Relaxed structures from a DFT study of the step Mo(CO)6 → Mo(CO)5* + CO* on bare Al(111)

They can include metastable forms, forms that only their symmetry keeps from distorting, and reference structures, such as a clean host or a free molecule. Many lattices were held, and may come from another functional. Learned potentials proposed many of the starting structures, and made any amorphous part.

A slab (64 Al, 6 C, 1 Mo and 6 O atoms), relaxed in r2SCAN+rVV10 with the first 32 atoms held:
77
Lattice="11.281 0 0 -5.6405 9.7696 0 0 0 23" pbc="T T F"
Al 0 1.628 4.75
Al 2.82 1.628 4.75
Al 5.64 1.628 4.75
Al 8.461 1.628 4.75
Al -1.41 4.071 4.75
Al 1.41 4.071 4.75
Al 4.23 4.071 4.75
Al 7.051 4.071 4.75
Al -2.82 6.513 4.75
Al 0 6.513 4.75
Al 2.82 6.513 4.75
Al 5.64 6.513 4.75
Al -4.23 8.956 4.75
Al -1.41 8.956 4.75
Al 1.41 8.956 4.75
Al 4.23 8.956 4.75
Al 1.41 0.814 7.053
Al 4.23 0.814 7.053
Al 7.051 0.814 7.053
Al 9.871 0.814 7.053
Al 0 3.257 7.053
Al 2.82 3.257 7.053
Al 5.64 3.257 7.053
Al 8.461 3.257 7.053
Al -1.41 5.699 7.053
Al 1.41 5.699 7.053
Al 4.23 5.699 7.053
Al 7.051 5.699 7.053
Al -2.82 8.141 7.053
Al 0 8.141 7.053
Al 2.82 8.141 7.053
Al 5.64 8.141 7.053
Al 8.452 0.007 9.347
Al 4.223 2.442 9.35
Al 7.046 2.449 9.345
Al 1.408 2.457 9.347
Al 9.86 2.458 9.343
Al -2.826 4.913 9.349
Al -0.004 4.885 9.343
Al 2.8 4.871 9.346
Al 5.639 4.888 9.337
Al 1.392 7.333 9.344
Al 4.229 7.338 9.34
Al -5.62 9.759 9.349
Al -0.026 9.761 9.349
Al -4.203 7.346 9.432
Al -1.444 7.342 9.413
Al -2.825 9.741 9.423
Al -0.007 1.631 11.623
Al 2.824 1.643 11.638
Al 5.636 1.634 11.645
Al -1.415 4.085 11.649
Al 0.011 6.508 11.619
Al 2.819 6.52 11.634
Al 5.619 6.508 11.609
Al 8.462 1.633 11.655
Al 4.235 4.071 11.655
Al 7.053 4.083 11.663
Al 1.404 8.954 11.662
Al 4.234 8.957 11.656
Al 1.409 4.073 11.763
Al -4.23 8.952 11.827
Al -1.419 8.956 11.837
Al -2.831 6.511 11.858
C 1.638 3.912 13.758
Mo -2.851 8.122 14.404
C -1.326 9.483 14.583
C -4.216 9.643 14.576
C -1.5 6.602 14.653
C 6.909 6.772 14.663
O 5.133 0.453 14.912
O 0.681 0.697 14.883
O 1.768 3.807 14.888
O -0.763 5.777 14.961
O 6.079 6.043 14.978
C -2.847 8.181 16.391
O -2.841 8.218 17.537

A slab (64 Al, 6 C, 1 Mo and 6 O atoms), relaxed in rev-vdW-DF2 with the first 32 atoms held:
77
Lattice="11.281 0 0 -5.6405 9.7696 0 0 0 23" pbc="T T F"
Al 0 1.628 4.75
Al 2.82 1.628 4.75
Al 5.64 1.628 4.75
Al 8.461 1.628 4.75
Al -1.41 4.071 4.75
Al 1.41 4.071 4.75
Al 4.23 4.071 4.75
Al 7.051 4.071 4.75
Al -2.82 6.513 4.75
Al 0 6.513 4.75
Al 2.82 6.513 4.75
Al 5.64 6.513 4.75
Al -4.23 8.956 4.75
Al -1.41 8.956 4.75
Al 1.41 8.956 4.75
Al 4.23 8.956 4.75
Al 1.41 0.814 7.053
Al 4.23 0.814 7.053
Al 7.051 0.814 7.053
Al 9.871 0.814 7.053
Al 0 3.257 7.053
Al 2.82 3.257 7.053
Al 5.64 3.257 7.053
Al 8.461 3.257 7.053
Al -1.41 5.699 7.053
Al 1.41 5.699 7.053
Al 4.23 5.699 7.053
Al 7.051 5.699 7.053
Al -2.82 8.141 7.053
Al 0 8.141 7.053
Al 2.82 8.141 7.053
Al 5.64 8.141 7.053
Al 8.467 -0.001 9.433
Al 1.421 2.448 9.405
Al 4.243 2.431 9.418
Al 7.067 2.434 9.415
Al 9.869 2.443 9.42
Al -2.811 4.9 9.414
Al 0.002 4.88 9.402
Al 2.809 4.865 9.405
Al 5.653 4.88 9.402
Al 1.409 7.331 9.421
Al 4.242 7.335 9.413
Al -5.612 9.748 9.41
Al -0.006 9.75 9.414
Al -4.185 7.342 9.508
Al -1.431 7.335 9.495
Al -2.811 9.727 9.495
Al 0.03 1.609 11.749
Al 5.657 6.491 11.729
Al 2.862 1.61 11.759
Al 5.677 1.604 11.777
Al 8.502 1.608 11.827
Al 4.276 4.046 11.784
Al -1.378 4.06 11.787
Al 7.094 4.055 11.789
Al 0.039 6.487 11.751
Al 2.853 6.499 11.767
Al 1.442 8.933 11.821
Al 4.269 8.939 11.806
Al 1.448 4.05 11.889
Al -2.796 6.483 12.028
Al -4.197 8.928 11.99
Al -1.38 8.927 11.995
C 1.776 3.871 13.88
Mo -2.825 8.095 14.554
C -1.316 9.479 14.736
C -4.207 9.607 14.711
C -1.455 6.586 14.804
C 6.94 6.729 14.796
O 0.677 0.665 15.015
O 1.926 3.769 15.018
O 5.135 0.472 15.067
O -0.703 5.763 15.123
O 6.105 5.99 15.108
C -2.835 8.149 16.546
O -2.84 8.182 17.701

A slab (64 Al, 6 C, 1 Mo and 6 O atoms), relaxed in PBEsol with the first 32 atoms held:
77
Lattice="11.281 0 0 -5.6405 9.7696 0 0 0 23" pbc="T T F"
Al 0 1.628 4.75
Al 2.82 1.628 4.75
Al 5.64 1.628 4.75
Al 8.461 1.628 4.75
Al -1.41 4.071 4.75
Al 1.41 4.071 4.75
Al 4.23 4.071 4.75
Al 7.051 4.071 4.75
Al -2.82 6.513 4.75
Al 0 6.513 4.75
Al 2.82 6.513 4.75
Al 5.64 6.513 4.75
Al -4.23 8.956 4.75
Al -1.41 8.956 4.75
Al 1.41 8.956 4.75
Al 4.23 8.956 4.75
Al 1.41 0.814 7.053
Al 4.23 0.814 7.053
Al 7.051 0.814 7.053
Al 9.871 0.814 7.053
Al 0 3.257 7.053
Al 2.82 3.257 7.053
Al 5.64 3.257 7.053
Al 8.461 3.257 7.053
Al -1.41 5.699 7.053
Al 1.41 5.699 7.053
Al 4.23 5.699 7.053
Al 7.051 5.699 7.053
Al -2.82 8.141 7.053
Al 0 8.141 7.053
Al 2.82 8.141 7.053
Al 5.64 8.141 7.053
Al 8.465 0.002 9.384
Al 1.419 2.448 9.383
Al 4.235 2.434 9.387
Al 7.058 2.44 9.379
Al -1.41 2.451 9.381
Al -2.816 4.908 9.383
Al 0 4.884 9.374
Al 2.806 4.863 9.387
Al 5.645 4.881 9.379
Al 1.403 7.327 9.381
Al 4.24 7.332 9.383
Al -5.611 9.753 9.385
Al -0.014 9.751 9.382
Al -4.194 7.343 9.484
Al -1.436 7.337 9.465
Al -2.816 9.73 9.474
Al 0.022 1.625 11.699
Al 2.849 1.627 11.712
Al 5.663 1.616 11.714
Al 8.489 1.62 11.725
Al -1.393 4.073 11.712
Al 4.26 4.056 11.729
Al 7.077 4.064 11.723
Al 0.028 6.499 11.695
Al 2.841 6.512 11.7
Al 5.646 6.499 11.691
Al 1.431 8.943 11.725
Al 4.261 8.951 11.724
Al 1.431 4.071 11.802
Al -4.207 8.942 11.935
Al -1.386 8.941 11.93
Al -2.807 6.486 11.955
C 2.01 3.985 13.717
Mo -2.813 8.087 14.426
C -1.3 9.445 14.612
C -4.185 9.586 14.608
C -1.464 6.581 14.69
C 6.972 6.729 14.697
O 0.702 0.633 14.942
O 2.236 3.94 14.851
O 5.161 0.417 14.961
O -0.727 5.757 15.031
O 6.154 5.987 15.04
C -2.811 8.148 16.4
O -2.809 8.186 17.554
